Computed values

Calculations on the neutral point defect V$_{Sb}$ in In$_2$GaAs$_2$Sb in P$\bar{3}$m1 (-0.8% biaxial strain in the (0001) plane of the ordered structure, 24-atom supercell, referenced to the pure elements) with PBE+D3(BJ) (remark: doubtful: it includes the strain energy of another functional's geometry) yield an E$_f$ of 0.49 eV.

Calculations on the neutral point defect Pd$_{Pt}$ in L10 PtPd (32-atom supercell at -0.5% equibiaxial strain parallel to (001), Pd-rich growth conditions) with PET-MAD-S 1.6 (machine-learned potential) yield an E$_f$ of -0.12 eV.

Calculations on the neutral point defect V$_{Te}$ in 2H-WTe$_2$ (24-atom supercell at +2.4% equibiaxial strain parallel to (0001), W-rich growth conditions) with rev-vdW-DF2 yield an E$_f$ of 3.22 eV.

Calculations on a neutral In-on-Sb antisite (site 1 of 2) in In3PSb2 in P3m1 (24-atom cell, from the pure elements) with PBE yield an E$_f$ of 1.15 eV.

With PBEsol, we obtain for a neutral Zr vacancy (site 1 of 3) in HfZr3S8 in P1 (24-atom cell, from the pure elements) an E$_f$ of 7.23 eV.

Calculations on the neutral point defect Te$_{i}$ in KLiTe in P4/nmm (biaxially strained by +1.5% in the (001) plane, supercell of 24 atoms, pure-element chemical potentials) with PET-OMat-S (machine-learned potential) yield an E$_f$ of 1.51 eV.

With PET-OMat-S (machine-learned potential), we obtain for a neutral B interstitial in NbC in I4/mmm (under +1.6% of biaxial strain in the (001) plane, 32-atom cell, C-rich) an E$_f$ of 2.43 eV.

With PBEsol, we obtain for the neutral point defect V$_{Al}$ in AlAs in Cmc2$_1$ (32-atom supercell at -1% equibiaxial strain parallel to (10$\bar{1}$0), Al-rich growth conditions) an E$_f$ of 3.98 eV.